Computed values

PbHf₂N (P6₃/mmc, hexagonal) | r²SCAN+SOC | mean density of states in a window of roughly ±0.2 eV centred on EF: 0.396 states/eV per atom
GaZnTi₂ (P4/mmm, tetragonal) | MS-B86bl | mean density of states in a window of roughly ±0.2 eV centred on EF: 0.847 states/eV per atom | average electron speed at the Fermi level: 2.869 10⁵ m/s
RhCaP (P6₃/mmc, hexagonal), cell parameters taken from CaAuP | LDA | mean density of states in a window of roughly ±0.2 eV centred on EF: 0.716 states/eV per atom | maximum local spin moment: 0.000 μB
RuW₃N₄ (P3m1, trigonal) | r2SCAN | mean density of states in a window of roughly ±0.2 eV centred on EF: 0.591 states/eV per atom
RhV (P4/mmm, tetragonal) | LDA | mean density of states in a window of roughly ±0.2 eV centred on EF: 1.057 states/eV per atom | average electron speed at the Fermi level: 4.576 10⁵ m/s
Sc4O2SbTe (P-6m2) | vdW-DF2 | mean density of states in a window of roughly ±0.2 eV centred on EF: 0.498 states/eV per atom
LaPdAs (I41md) | AM05+SOC | mean density of states in a window of roughly ±0.2 eV centred on EF: 0.493 states/eV per atom
MgZr3N (Pmmm), at 4 GPa | PBEsol | mean density of states in a window of roughly ±0.2 eV centred on EF: 0.593 states/eV per atom
LaMg₃ (Fm3̄m, cubic) | vdW-DF-cx (remark: doubtful: the k-mesh, or the interpolation on it, may be too coarse) | mean density of states in a window of roughly ±0.2 eV centred on EF: 0.481 states/eV per atom | average electron speed at the Fermi level: 5.898 10⁵ m/s
CuTa₃ (Cmmm, orthorhombic) | rSCAN | mean density of states in a window of roughly ±0.2 eV centred on EF: 0.849 states/eV per atom | average electron speed at the Fermi level: 4.262 10⁵ m/s
CuNiCaSi₂ (I4̄m2, tetragonal) | r2SCAN | mean density of states in a window of roughly ±0.2 eV centred on EF: 0.476 states/eV per atom | direction-averaged Drude plasma frequency: 5.624 eV | unscreened plasma energy in the basal plane: 5.440 eV | Drude plasma frequency for light polarized along c: 5.977 eV | direction-averaged resistivity scaling figure of merit (ρ0λ): 10.23 10⁻¹⁶ Ω m² | ρ0λ within the basal plane: 10.32 10⁻¹⁶ Ω m²
Pt₃Se₂ (R32, rhombohedral) | LAK | mean density of states in a window of roughly ±0.2 eV centred on EF: 0.367 states/eV per atom
Sn₃SSe₃Te₂ (P3m1, trigonal) | BEEF-vdW | mean density of states in a window of roughly ±0.2 eV centred on EF: 0.280 states/eV per atom
Pb₂In₇ (P3̄1m, trigonal) | HSE12s (remark: doubtful) | mean density of states in a window of roughly ±0.2 eV centred on EF: 0.435 states/eV per atom
YMn2In (R3m) | r2SCAN (remark: doubtful: it relaxed to a cell whose proportions differ from the given one's by over 8%) | mean density of states in a window of roughly ±0.2 eV centred on EF: 0.715 states/eV per atom | average electron speed at the Fermi level: 3.012 10⁵ m/s | degree of spin polarisation around EF: -48.33 % | maximum local spin moment: 4.046 μB
Mn₂P (I4/mcm, tetragonal), under +1.2% shear between [001] and [110] | HSE06 | mean density of states in a window of roughly ±0.2 eV centred on EF: 0.559 states/eV per atom | E(ε) − E(0): -3.183 meV per atom | σ_shear: 1.412 GPa
A15 AuZr₃ | r²SCAN+SOC | mean density of states in a window of roughly ±0.2 eV centred on EF: 0.900 states/eV per atom
SrRh2B2N (I4/mmm), at 10 GPa | optB88-vdW | mean density of states in a window of roughly ±0.2 eV centred on EF: 0.261 states/eV per atom
CoPtSi4 (P4/mmm), at 12 GPa | LDA | mean density of states in a window of roughly ±0.2 eV centred on EF: 0.202 states/eV per atom
Zn₃YMg₂ (P4/mmm, tetragonal) | HSE06 (remark: doubtful) | mean density of states in a window of roughly ±0.2 eV centred on EF: 0.343 states/eV per atom
Mo₃Ti (P4/mmm, tetragonal) | r²SCAN+D3(BJ)-ATM | mean density of states in a window of roughly ±0.2 eV centred on EF: 0.762 states/eV per atom | average electron speed at the Fermi level: 5.691 10⁵ m/s | direction-averaged Drude plasma frequency: 7.557 eV | unscreened plasma energy in the basal plane: 7.506 eV | Drude plasma frequency for light polarized along c: 7.658 eV | direction-averaged resistivity scaling figure of merit (ρ0λ): 6.371 10⁻¹⁶ Ω m²
Hf2WB2 (P4/mbm) | HISS+SOC | mean density of states in a window of roughly ±0.2 eV centred on EF: 0.337 states/eV per atom
ZnZr₂ScN (P4/mmm, tetragonal) | PBEsol | mean density of states in a window of roughly ±0.2 eV centred on EF: 0.457 states/eV per atom | shear modulus (VRH average): 92.04 GPa | aggregate Young's modulus Y (VRH): 226.8 GPa | elastic stiffness constant C11: 310.5 GPa | elastic stiffness constant C12: 74.88 GPa | elastic stiffness constant C13: 61.33 GPa
InFeZr₂ (P4/mmm, tetragonal) | r2SCAN (remark: doubtful: it relaxed to a cell whose proportions differ from the given one's by over 8%) | mean density of states in a window of roughly ±0.2 eV centred on EF: 0.480 states/eV per atom | average electron speed at the Fermi level: 3.345 10⁵ m/s | degree of spin polarisation around EF: 25.31 % | maximum local spin moment: 2.053 μB